Computed values

hydroxyl-covered wurtzite-type ZnO(0001) bearing 5.6 bridge-bonded OH groups per square nanometer, surface Zn atom (bonded to 4 O; 1.3 Å below the adsorbate-free surface's top heavy atom; one of 3 alike) beside reacted AlEt3 (split into C4H10Al (on O) and C2H5 (on Zn)), coverage 0.92 × 10¹⁴ cm⁻² by HSE06 ΔSCF on r2SCAN+rVV10 geometries (remark: its lab check passed, but had no case like this; the slab has an unscreened polarization field; the slab's own field lowers the top's lines by roughly 0.2 eV against the substrate's; other products may be lower) => core-level Zn 2p3/2 binding-energy shift (relative to the substrate's own line) 0.43 eV